Computed values

Compound & Space group & System & Functional & Result \\
\hline
TiSeS & F$\bar{4}$3m, #216 & - & r2SCAN+rVV10 & bulk modulus 53 GPa \\
silver scandium oxide AgScO$_{2}$ & P6$_{3}$/mmc, #194 & (21$\bar{3}$0) surface & r2SCAN meta-GGA & surface formation energy 1.08 J/m² \\
Cu4Zn3As2 & I4/mmm & (001) surface & r2SCAN+D4 & surface formation energy 0.25 J/m² \\
AlSbO$_{4}$ (aluminum antimonate) & P$\bar{4}$2$_{1}$m, #113 & gap: G0W0, wavelength: 589, thickness: 500 & G0W0@r2SCAN & computed G0W0 band gap used for the scissor correction of the spectrum 2.38 eV; computed E$_{g}$^G₀W₀ 2.38 eV \\